At the HSE12s level, a neutral Au vacancy defect (next to 4 Au and 8 Pd) in Pd4Au3Al (I4/mmm) (32-site supercell) shows a density of states within about 0.4 eV of the Fermi level of 0.198 states/eV per atom.
According to DFT (PBEsol), a neutral Sb vacancy in Au3Sb2 (P21/c) (30-atom cell) has a density of states within about 0.4 eV of the Fermi level of 0.396 states/eV per atom.
At the r2SCAN meta-GGA level, neutral Ir on the Ru site in RuIr3 (Pm-3m) (32-site supercell) shows a density of states within about 0.4 eV of the Fermi level of 0.862 states/eV per atom.
At the r2SCAN meta-GGA level, a neutral Co vacancy (6-fold site) in Y3Co7Ni2 (C2/m) (36-atom cell) shows a density of states within about 0.4 eV of the Fermi level of 0.903 states/eV per atom, a spin polarisation near the Fermi level of -56.38 %, a net spin moment of the cell of 27.37 μB and a largest spin moment on one atom of 1.710 μB.
According to r2SCAN meta-GGA, vanadium-site Mo in Ti4VGe3 (C2/c) (substitution level 1/4) has a density of states within about 0.4 eV of the Fermi level of 0.758 states/eV per atom.
According to r²SCAN+D3(BJ), LaSc3Zn4 (P4/mmm) has a density of states within about 0.4 eV of the Fermi level of 0.826 states/eV per atom.
According to optB88-vdW, a neutral Zr vacancy in ScZrIrAg (F-43m) (32-atom cell) has a density of states within about 0.4 eV of the Fermi level of 0.782 states/eV per atom.
At the r2SCAN meta-GGA level, Ag substituting for Pt in PtPd4InGe (P4/mmm) (1 in 4) shows a density of states within about 0.4 eV of the Fermi level of 0.298 states/eV per atom.
At the optPBE-vdW level, Pd-site Pb (site 2 of 2) in TiAl3-type Pd3In (substitution level 1/24) shows a density of states within about 0.4 eV of the Fermi level of 0.459 states/eV per atom.
At the r2SCAN meta-GGA level, Ca2Pd3AgSb4 (C222) shows a density of states within about 0.4 eV of the Fermi level of 0.373 states/eV per atom.
At the r2SCAN meta-GGA level, a neutral Si vacancy in Zr6MnSi2 (P31m) (27-atom cell) shows a density of states within about 0.4 eV of the Fermi level of 1.025 states/eV per atom.
At the r²SCAN+D3(BJ)-ATM level, a neutral Sr vacancy defect (16-fold site) in Sr2Pd5P2 (P4/mmm) (36-site supercell) shows a density of states within about 0.4 eV of the Fermi level of 0.399 states/eV per atom.
At the HLE17 level, a neutral S vacancy (site 2 of 5) in Ta2W3S5Se5 (Cm) (30-atom cell) shows a density of states within about 0.4 eV of the Fermi level of 0.356 states/eV per atom.
According to DFT (PBEsol), PtRh5Al6 (Cmmm) has a density of states within about 0.4 eV of the Fermi level of 0.315 states/eV per atom.
At the DFT (PBEsol) level, a neutral Pd-on-Cu antisite in Pt8PdCu2 (P-1) (33-atom cell) shows a density of states within about 0.4 eV of the Fermi level of 1.213 states/eV per atom.
According to r2SCAN meta-GGA, a neutral Ge interstitial in Mn2Ga2Ge (P-3m1) (30-atom cell) has a density of states within about 0.4 eV of the Fermi level of 0.415 states/eV per atom, a spin polarisation near the Fermi level of -20.99 %, a net spin moment of the cell of 28.11 μB and a largest spin moment on one atom of 3.271 μB.